DFT results

Experimentally, Cu (fcc, Fm-3m) has a work function of 4.4 eV (polycrystal). We ran PBE+D3 on a (0001) slab of 4H-Cu (14.7 Å film) and found that its work function is 4.84 eV.
We ran PET-OMAD-S (machine-learned potential) on a neutral sulfur-on-selenium antisite defect in Pb4SSeTe2 (P-1) (32-atom cell, from the pure elements) and found that its defect formation energy is 0.02 eV.
When a neutral vacant silicon site (site 6 of 14) in SnSi7 (Pm) (32-atom cell, Sn-rich) is calculated with PET-OMat-S (machine-learned potential), the defect formation energy is 1.94 eV.
We ran r²SCAN on Ni substituting for Cu in InCu3O2 (R-3m) (1 in 12) (remark: doubtful: it includes the strain energy of another functional's geometry) and found that its substitution energy is 0.12 eV.
When tellurium-site sulfur in MgCdTe2 (P-4m2) (1 in 16) is calculated with GGA-PBE, the lattice constant a is 4.613 Å, the lattice constant c is 6.488 Å, the mean distance from the doped site to its 4 nearest neighbours is 2.573 Å and the change in volume per atom is -2.259 %.
When yttrium-site hafnium in MgY2Se4 spinel (25% Hf) is calculated with r²SCAN (remark: doubtful), the net spin moment of the cell is 0.469 μB and the largest spin moment on one atom is 0.229 μB.
When a nanosheet of Bi2InSbTe6 (Pm) (1 layer) is calculated with HSE, the calculated smallest direct gap is 1.313 eV.
We ran MACE-MPA-0 (machine-learned potential) on nitrogen-site carbon in Ti2AlN MAX phase (1 in 8) and found that its substitution energy is 1.80 eV.
When a neutral titanium-on-hafnium antisite defect in HfTiO4 (P-421m) (24-atom cell, from the pure elements) is calculated with PET-OMAD-S+D3(BJ) (machine-learned potential), the defect formation energy is 1.49 eV.
We ran GGA-PBE on SnGe4Si (P3m1) and found that its calculated gap between filled and empty levels is 0.000 eV.
When a neutral vacant hafnium site in HfNbN2 (P3m1) (36-atom cell) is calculated with GGA-PBE, the mean outward shift of the defect site's first shell of neighbours is 0.074 Å and the largest shift of a host atom is 0.083 Å.
We ran WC on a (11-20) slab of MgHgSeTe (R3m) (6.7 Å film) and found that its ionization potential is 5.35 eV.